Simulation summary

With r²SCAN, we obtain for the scandium zinc aluminum oxide ScZnAlO4 (R3m) a calculated E_g (direct) of 3.831 eV.
With r²SCAN, we obtain for Cd3Hg3Be5ZnS12 (P31m) (-4.5% biaxial strain in the (0001) plane) a relative change in the (0001) interplanar spacing of 2.568 %.
Calculations on NaSbTe2 (P3m1) with r²SCAN yield an E_f of -0.4 eV per atom.
Calculations on SiC (P6_3/mmc) with GGA-PBE (remark: doubtful: it includes the strain energy of another functional's geometry) yield an E_f of 0.6 eV per atom. In the lab, SiC (phase not stated) shows a formation enthalpy of -15 kcal/mol (298 K).